Simulation summary

amorphous InGaZnO4 of low density (5.53 g/cm³), O atom (bonded to 1 Ga and 2 Zn; 2.55 Å from the defect) at interstitial H (charge -1; as H on metal; nearest metals Zn at 1.6 Å, Zn at 2.0 Å, Zn at 2.6 Å, Ga at 3.1 Å and Ga at 3.2 Å) | r2SCAN meta-GGA (remark: not checked against measurements; a learned potential made the glass; usually not the lowest form at this charge; without the cell's charged background, about 0.2 eV higher per unit of positive charge; with the core hole its sign may differ) | initial-state O 1s binding-energy shift (relative to its element's mean in the defect-free film): -0.97 eV | initial-state O 1s binding-energy shift (relative to the same atom without the defect): -0.16 eV